| compound | symmetry | case | method | remark | result | observed |
|---|---|---|---|---|---|---|
| BaPtSi3 | I4mm | Fe substituting for Pt, 1 in 5 | r²SCAN | - | density of states within about 0.4 eV of the Fermi level 0.330 states/eV per atom | - |
| MgP2SnS6 | C2, no. 5 | nanosheet, 1L nanosheet | r²SCAN+rVV10 | - | mean electron mass 0.67 m_e | - |
| (110) In surface | Fm-3m, no. 225 | film thickness 8.5 Å | BLYP | - | surface energy 0.15 J/m2 | In (I4/mmm): mean surface energy = 0.63 J/m² (generally measured just below melting point) |
| InGa4Al3SbAs7 | Pm | - | PBEsol | - | volume 24.1 Å³/atom | - |
| (001) CuNi3Sn2 surface | Immm, no. 71 | film thickness 12.8 Å | PBEsol | - | density of states within about 0.2 eV of the Fermi level 0.773 states/eV per atom | - |
| Ti2HfCN2 | Imm2 | neutral Hf vacancy, 30-atom cell, from the pure elements | LAK | doubtful: it includes the strain energy of another functional's geometry | defect formation energy 3.97 eV | - |
| (11-20) MgPbO3 surface | R3c, no. 161 | film thickness 5.4 Å | HSE06 | - | electron affinity 5.74 eV | - |
| Ga4AlAs5 | R3m | - | PET-OMat-S (machine-learned potential) | - | volume 23.8 Å³/atom | - |
| Ga6P5N | P31m, no. 157 | - | PBEsol | - | mean electron mass 0.12 m_e | - |
| YFeNi3Pt | P-6m2 | - | SevenNet-0 (machine-learned potential) | - | volume 14.9 Å³/atom | - |
| (11-20) ordered AlAs0.5Sb0.5 surface | R3m, no. 160 | film thickness 18.7 Å | revTPSS | - | ionization energy 4.91 eV | - |
| (11-20) FeNiCu surface | P3m1, no. 156 | film thickness 3.7 Å | EAM (force field) | - | surface energy 1.84 J/m2 | - |
| ordered In0.5Ga0.5S | P3m1, no. 156 | nanosheet, 1L nanosheet | HSE06 | - | calculated smallest direct gap 3.078 eV | - |
| (100) Li2GeO3 surface | Cmc21, no. 36 | film thickness 9.7 Å | PBE+D3(BJ) | - | ionization energy 6.00 eV | - |
| WMoSeTe3 | Pm, no. 6 | - | rev-vdW-DF2 | - | lattice constant a 6.014 Å; lattice constant b 3.476 Å; lattice constant c 13.95 Å; density 8.447 g/cm³; mean distance to the nearest neighbour 2.640 Å; β of the conventional cell 90.01 ° | - |
| TiMoAl4 | Amm2, no. 38 | silicon replacing aluminum (site 3 of 4), 1 out of 24 | r²SCAN+rVV10 | - | density of states within about 0.4 eV of the Fermi level 0.552 states/eV per atom | - |
| OsRhAl2 | Fm-3m | (110) surface, 12.7 Å film | PBE | doubtful: it includes the strain energy of another functional's geometry | surface energy 2.29 J/m2 | - |
| B2 WMo | Pm-3m | (110) surface, 4.4 Å film | EAM (force field) | - | surface energy 2.37 J/m2 | - |
| Li2Mo6P3Cl3 | Pm, no. 6 | neutral antisite chlorine on the molybdenum sublattice (site 2 of 6), 28-site supercell | PBE+D3(BJ) | - | calculated widest gap near the Fermi level 0.202 eV; calculated gap between filled and empty levels 0.000 eV | - |
| LiNbO3-type MnTiO3 | - | neutral manganese vacancy, 40-site supercell | PBE | - | mean outward shift of the defect site's first shell of neighbours 0.149 Å; largest shift of a host atom 0.238 Å | - |
| (001) B1 MgS surface | - | film thickness 15.5 Å | PBEsol | - | ionization energy 5.48 eV | - |
| spinel HgIn2S4 | - | - | r²SCAN | - | energy of formation -0.67 eV/atom | - |
| ordered Al0.25Ga0.75P | P-43m, no. 215 | mercury replacing gallium, 16.7% Hg-doped | PBE | - | calculated widest gap near the Fermi level 1.067 eV; calculated gap between filled and empty levels 0.000 eV | - |
| InAlSSe | - | sheet | PBE0@PBE | - | calculated band gap 3.45 eV | - |